polar orthorhombic HfO2 (space group 29) with cation-site Lu at 6.25% and compensating O vacancies on 1.56% of the O sublattice, clamped to the polar phase's (111) plane at -2% biaxial strain, in its own lowest orientation, one quasi-random Hf30Lu2O63 cell | HSE06 on r2SCAN+rVV10 geometries (remark: not checked against measurements) | calculated VBM–CBM gap (counting any defect levels): 4.90 eV
bare Mo(110), band of the antisymmetric Mo-O stretch of O bonded to three Mo (the lower in wavenumber of 2 such; one mode per cell) at the reacting site after the step OH* → O* + H* (earlier: OH is adsorbed alone), 1.1 nm² cell | rev-vdW-DF2 (remark: the product may have lower forms) | bond length averaged over the stretching bonds: 2.059 Å
Rh in place of one Mo atom 1.5 Å below the Si-terminated Mo3Si(110) surface | RPBE on rescaled rev-vdW-DF2 geometries (remark: the same calculation in rev-vdW-DF2 missed its lab check on pure metals) | formation energy of substitutional Rh on the Mo site (referenced to the elemental solids): 0.36 eV | segregation energy E_seg with respect to the same type of site at a depth of 4.1 Å (negative if this site is favoured): -0.19 eV
Si(100)-(2×1), with one H on each dimer atom, reaction Si-H* + AlCl3 → Si-Cl* + AlHCl2 (ligand's swap with surface hydrogen), 1.18 nm² cell | RPBE//r2SCAN+rVV10 (remark: not checked against measurements) | adsorption energy E_ads of the reactant (negative = exothermic): 0.13 eV | E(separated products) − E(separated reactants): 0.61 eV | relative energy of the adsorbed product state before desorption (separated reactants = 0): 0.76 eV | desorption energy of the gaseous byproduct: -0.15 eV
substitutional Sb on the Ti site in amorphous Ti38B25N37, mean over sites | r2SCAN (remark: a learned potential made the glass) | QTAIM charge of Sb: 0.49 e | Bader volume of Sb: 20.6 Å3 | Sb magmom: 0 μ_B | d_NN of Sb: 2.15 Å
Si0.5Ge0.5(100)-(2×1), with one Cl on each dimer atom, etch step (*Ge)2GeCl2 → the surface without it + GeCl2(g) (GeCl2 leaving; once the site has reacted with 1 HCl), at the Ge that starts bonded to Cl at 2.17, Cl at 2.18, Ge at 2.45 and Ge at 2.46 Å, whose 2.45 Å bond breaks, whose 2.46 Å bond breaks, 1.22 nm² cell | HSE06-D3(BJ)//r2SCAN+rVV10 with a ωB97M-V cluster correction (remark: not checked against measurements; includes the strain of a crowded layer; one random arrangement of the alloy) | ΔE_r with products still adsorbed: 1.50 eV
vitreous Nb2O5, reaction Nb-O + H2 → Nb-H + H-O of one molecule with one Nb-O bond, at one 1.89 Å bond picked as typical, with the attacked Nb bonded to 7 O, and the leaving O to 2 Nb at an angle of 139° to the bond | r2SCAN+rVV10 (remark: barely checked against measurements; a learned potential made the glass; other bonds change too; probably about 0.2 eV too low, to judge by coupled cluster on molecules; the search is unsure in glasses with a metal; reducing the cations instead may be far more favourable; the attacked bond doesn't fully break) | energy of the transition state with respect to the separated reactants (free molecule and glass): 1.91 eV | E_TS − E(lowest state of the molecule beside the bond): 1.88 eV
Si vacancy near the interface of nitrided SiO2 on Si(110), 2.7 Å into the Si from interface 1, at a site bonded to 4 Si | HSE06 (remark: one site in one model; one charge is only metastable; the defect moves or rebonds away from this site; includes a wider rearrangement of the stack; its rebonding leaves an atom further out short of a bond; this method missed its lab check) | (0/-1) charge transition level above the Si VBM: 1.31 eV | separation of the Si conduction-band bottom from the 0/-1 charge-state transition level, E_CBM − ε: -0.18 eV | thermodynamic charge-state transition energy (0/-1) measured from the valence band top of amorphous SiO2: 4.78 eV | E_CBM(a-SiO2) − ε(0/-1): 2.69 eV
IrSi in Pnma, no. 62, V_Si–Cl complex, Cl next to 6 Ir and 2 Si | PBEsol on rescaled r2SCAN geometries (remark: not checked against measurements; the small cell strains the interstitial, raising its energy) | binding energy of interstitial chlorine to the vacancy excluding ZPE (positive for attraction): 4.46 eV | vacancy trap binding energy for the chlorine interstitial (attraction positive, r2SCAN ZPVE included): 4.48 eV
cassiterite (SnO2), C on the O site, net spin 0 μB at charge +4 and 1 μB at charge +3, in a metastable form at charge +3 | r2SCAN (remark: it has rearranged away from the named sites; one charge is never the lowest (negative U); the same atoms are lower as another defect; such barriers missed their lab check, and real ones can be far lower) | classical h⁺ capture barrier (CCD curve crossing, q_initial = +3): 0.10 eV
ordered Mg0.75Cd0.25Te in P-43m, no. 215, Fe on the Cd site, an ordered alloy | r2SCAN+rVV10 | minimum Fe–Te interatomic distance in charge state 0: 2.68 Å | distance of the Fe atom from the lattice site, charge 0: 0.01 Å | minimum Fe–Te interatomic distance in charge state -1: 2.66 Å | distance of the Fe atom from the lattice site, charge -1: 0.01 Å
Br_Se-doped wurtzite CdSe (P63mc, 6.25% of Se sites, 1.1×10²¹ cm⁻³), periodic array of neutral dopants, at the undoped r2SCAN+rVV10 lattice, no spin-orbit coupling | r2SCAN (remark: the same calculation in HSE06 missed its lab check) | c-axis electron conductivity mass of the pristine host under equivalent rigid-band n-type doping: 0.449 mₑ | rigid-band optical mass m*_opt perpendicular to c of the undoped crystal at matched electron density: 0.481 mₑ